DFT results

compound  theory  valence band offset Ev(MoTe2) − Ev(TeO3) [eV]  conduction band offset Ec(MoTe2) − Ec(TeO3) [eV]
P6_3/mmc MoTe2(0001)/R-3c TeO3(0001) stack  r²SCAN+rVV10 with HSE06 band edges  2.37  0.435